Simulation summary

DFT (r2SCAN) predicts that InGaSSe2 (Cc) (-1% biaxial strain in the (010) plane) has a strain energy E_s of 1.169 meV per atom and a mean biaxial stress (tension positive) of -0.723 GPa.
DFT (r2SCAN) gives tetragonal LiAgAl₂Se₄ (I4̄2m) (+1.8% shear strain between [110] and [001]) a strain energy E_s of 0.482 meV per atom and a shear stress of 0.362 GPa.